compound  system  functional  remark  (+3/+2) charge transition level above the VBM of amorphous InGaZnO4 [eV]
N_O accompanied by added F near the interface of an a-SiO2 layer on a-InGaZnO4 (model #2)  z = 1.5 Å into amorphous InGaZnO4, with z = 0 at interface 1  HISS  one site in one model; includes a wider rearrangement of the stack; an unsure charge correction; the same calculation in HSE06 missed its lab check  1.45